First-principles data

When an As-on-O substitution in bixbyite indium oxide [Ia-3] (charge +2, spin 1/2, about C1 symmetry, nucleus: In with 6 O at 2.10 to 2.24 Å, 3.27 Å from the atom with the most spin) is calculated with hybrid DFT (HSE06) (remark: this charge is never the stable one), the quadrupolar coupling constant CQ of ¹¹⁵In is 175 MHz, the EFG asymmetry parameter η is 0.10, the atomic spin population (Voronoi partitioning) is 0.001 electrons, the s contribution to the site's PAW-sphere spin magnetisation is 0.001 electrons and the atomic d spin population ρd (PAW sphere) is 0.001 electrons.